First-principles data

W₃Te₄Se₂ (space group No. 156) | r2SCAN+rVV10 shifted to the HSE06 gap | ordinary refractive index at 589 nm 4.77 | RI at 589 nm (along c) 3.57